DFT results

With scalar-relativistic r²SCAN, we obtain for an isolated pair of neutral Cr and Co atoms (lowest electronic state found, spin-unrestricted) a net number of unpaired spins (0.8 Å apart) of 3, a net number of unpaired spins (0.9 Å apart) of 3, a net number of unpaired spins (1 Å apart) of 3, a net number of unpaired spins (1.1 Å apart) of 3, a net number of unpaired spins (1.2 Å apart) of 3 and a net number of unpaired spins (1.3 Å apart) of 3.
Calculations on the gas-phase dissociative ionization e⁻ + SeO2(OH) → SeO2 + OH⁺ + 2 e⁻ with r²SCAN-D4//ωB97X-D3(BJ) (remark: not checked against measurements) yield a thermochemical threshold energy at 0 K of 14.20 eV.
With scalar-relativistic CCSD(T), we obtain for the C–Ne pair (neutral atoms, isolated) (lowest state found, referenced to the free atoms) (remark: not checked against measurements) an interaction energy (2.2 Å apart) of 0.130 eV and an interaction energy (2.4 Å apart) of 0.048 eV.
With r²SCAN+rVV10, we obtain for a free-standing (001) film of 6 cation layers cut from polar orthorhombic (Pca21) HfO2 (polar axis c, with 2 HCl taken up on each face per 26 Å² cell, faces named by its polarization as cut) (remark: not checked against measurements; the film left that phase as it relaxed, and what it became depends on the search; sensitive to the arrangement of H; the k-mesh can miss a band edge) an ionisation energy (polarization's positive face) of 7.98 eV, an ionisation energy (polarization's negative face) of 7.99 eV, an electron affinity (polarization's positive face) of 3.88 eV, an electron affinity (polarization's negative face) of 3.89 eV and a computed band gap (counting any surface states) of 4.10 eV.
Calculations on the gas-phase dissociative ionization e⁻ + RuH(PF3)2 → RuH(PF3)⁺ + PF3 + 2 e⁻ with ωB97M-V//ωB97X-D3(BJ) (remark: not checked against measurements) yield a thermochemical threshold energy at 0 K of 9.25 eV.
Calculations on the fragmentation of surface-bound SiH₃N(C(CH₃)(NCH(CH₃)₂))(CH(CH₃)₂) into the adsorbates N,N'-diisopropylacetamidinate and SiH₃ on the cobalt/silicon-terminated (100) face of CoSi (iPr-amd: N,N'-diisopropylacetamidinate) with r²SCAN+rVV10//rev-vdW-DF2 (remark: not checked against measurements; the slab's lower magnetic state isn't used) yield a reaction energy (each species adsorbed separately) of -0.60 eV.
With rev-vdW-DF2, we obtain for the band of the symmetric Si-C stretch of CH3 bonded to Si (one mode per cell) at the reacting site after the step Si-H* + SiMe3(NMe2) → Si-SiMe3* + HNMe2 on H-saturated Si(100)-2×1 (two H per dimer, one on each Si) (1.2 nm² supercell) (remark: the product may have lower forms) a harmonic wavenumber of 606 cm-1.
Calculations on MoO(OH)I₂(a) → MoOI₂(a) + OH(a) on the molybdenum (110) surface with rev-vdW-DF2 (remark: further bonds break past the saddle) yield a Mo-O distance in the transition state (breaking bond) of 2.51 Å, a magnitude of the transition state's imaginary frequency (rigid slab) of 64 cm-1, a net Bader charge on the adsorbate in the transition state of -1.83 e and a zero-point correction to the forward barrier of -0.01 eV.
Calculations on an O atom (bonded to 1 In, 2 Ga and 1 Zn; 3.41 Å from the defect) at an O vacancy (charge +2; the missing O was bonded to 1 In, 1 Ga and 2 Zn; nearest metals Zn at 1.9 Å, Ga at 2.1 Å, Zn at 2.5 Å, In at 3.0 Å and Ga at 3.1 Å) in InGaZnO₄ in the amorphous phase with r²SCAN (remark: such values missed their lab check; a learned potential made the glass) yield a quadrupole coupling C_Q of ¹⁷O of 2.02 MHz and a field-gradient asymmetry η of 0.70.
Calculations on the initial uptake of tetrakis(dimethylamido)hafnium after the inhibitor acetic acid (100 Pa; a layer with a one-molecule gap in each cell wherever it stays, which leaves SiOCH with none) on bare W(110) vs. methylated amorphous SiO₂ standing in for SiOCH, σ(Si-CH₃) = 2.8 nm⁻², σ(OH) = 1.4 nm⁻² (precursor pressure at the surface 10 Pa) with transition-state theory on rev-vdW-DF2//r²SCAN+rVV10 (no better than guessing on published processes) (remark: this method missed its lab check on sticking probabilities; first steps on ideal surfaces, not a film's selectivity; one patch of a glass that a learned potential made; the slab may have a lower form; this approach missed its lab check on selectivity; uptake on SiOCH may be too high; uptake on W(110) is rough) yield a log10 of the uptake rate on W(110) over that on SiOCH (150 °C) of -32.1, a log10 of the uptake rate on W(110) over that on SiOCH (250 °C) of -28.0 and a log10 of the uptake rate on W(110) over that on SiOCH (350 °C) of -25.2.
Calculations on wurtzite ZnO with 4.17% Li and 4.17% Ga on the cation sublattice (cell and ions relaxed to zero stress, single Zn₄₄Li₂Ga₂O₄₈ SQS cell) with r²SCAN+rVV10 yield a mean Bader charge of Zn of 1.29 e, a mean Bader charge of Li of 0.89 e, a mean Bader charge of Ga of 1.91 e and a mean Bader charge of O of -1.30 e.
Calculations on the reaction SiH4(g) + Cl* → H* + SiH3Cl(g) (exchange with a surface group; the two bonds swap partners) at a surface Si atom on Cl-covered Si₀.₅Ge₀.₅(001)-(2×1) under −2.0% epitaxial strain, commensurate with Si (surface cell area 2.36 nm²) with r²SCAN+rVV10 (remark: one random arrangement of the alloy) yield a zero-point correction to the activation barrier (from the adsorbed state) of 0.00 eV, a zero-point correction to the transition-state energy (relative to the separated reactants) of 0.03 eV, a zero-point correction to the adsorption energy before reaction of 0.03 eV and a zero-point correction to the reaction energy (from the separated reactants to the separated products) of 0.03 eV.
Calculations on an isolated pair of neutral B and Lu atoms (lowest electronic state found) with scalar-relativistic r²SCAN yield a highest occupied orbital energy (1.6 Å apart) of -3.31 eV, a highest occupied orbital energy (1.8 Å apart) of -3.89 eV and a highest occupied orbital energy (2 Å apart) of -4.30 eV.
Calculations on the band of the antisymmetric N-H stretch of NH2 bonded to Mo (mixed with the antisymmetric N-H stretch of NH2 bonded to Si; one mode per cell) at the reacting site after the step N-MoF5* + NH3 → N-MoF4(NH2)* + HF (earlier: MoF6 binds at N-H and loses F as HF; one surface proton had also moved) on β-Si3N4(0001) with 6.0 NH2 and 6.0 NH per nm² (1.5 nm² cell) with r²SCAN+rVV10 (remark: the product may have lower forms) yield a mean length of the stretching bonds of 1.011 Å and a Cartesian force constant between the bond's two atoms (along the bond) of 42.4 eV/Å².
With HSE06, we obtain for the oxygen–vacancy pair (O_{C}–v_{C}) in cubic diamond (carbon) (charge -2, spin 1, about Cs symmetry, nucleus: C with 4 C at 1.54 to 1.55 Å, 4.42 Å from the atom with the most spin, mean of 2 alike) a principal ¹³C hyperfine value (smallest in size) of 11.9 MHz, a principal ¹³C hyperfine value (middle in size) of 12.0 MHz, a principal ¹³C hyperfine value (largest in size) of 17.0 MHz and a core-polarization part of the isotropic ¹³C hyperfine coupling of -1.52 MHz.
Calculations on the scandium–hydrogen complex (Sc_{Hf}–Hᵢ) in monoclinic hafnium zirconate (HfZrO₄) (Pc) (polar orthorhombic phase, Hf and Zr in alternate (001) planes, charge +1, C1 symmetry, local vibrational mode: the 3rd highest of 3, a bend or wag of H across its bond to O) with r²SCAN (remark: may lie within the host's longitudinal optical band) yield a share of the mode's kinetic energy (on the defect's H) of 0.83 and a share of the mode's kinetic energy (on an O 0.98 Å from the defect's H) of 0.05.